In3PSb2 in Cm, neutral P vacancy (V_{P}), 30-atom host supercell / PBEsol+D3 (remark: doubtful) / net magnetic moment of the simulation cell (spin only) 0.132 μB / largest local spin magnetic moment μ_spin 0.021 μB
magnesium metavanadate in C2/m, (1 1 0) surface, 9.6 Å thick layer / PBE+U (remark: doubtful: it includes the strain energy of another functional's geometry) / surface energy 0.60 J m⁻²
GST124 in R3m, Bi on the Sb site (Bi_{Sb}) (site 2 of 2), substitution level 1/8 / r2SCAN+rVV10 / length of lattice vector a 4.257 Å / lattice parameter c 42.07 Å / mean dopant-site bond length (CN = 6) 3.125 Å / volume change per atom 0.633 %
PdNiGeSi in P21/m, (010) surface, 3.4 Å film / DFT (PBEsol) / average DOS within approximately ±0.2 eV of the Fermi level 0.604 states/eV per atom
YAl4N5 in C2/m, (100) surface, 17.4 Å film / HSE06 hybrid DFT / electron affinity (EA) 4.70 eV
body-centered tetragonal zinc oxide, (1 0 0) surface, 5.5 Å thick layer / DFT (PBE) (remark: doubtful: it includes the strain energy of another functional's geometry) / surface energy 0.58 J m⁻²
NiCuAl intermetallic in F-43m, (1 1 0) surface, 9.9 Å thick layer / PET-OMat-S (machine-learned potential) / surface energy 1.26 J m⁻²
ordered W0.5Mo0.5N in Imm2, (1 0 0) surface, 8.5 Å thick layer / DFT (PBEsol) / WF 4.49 eV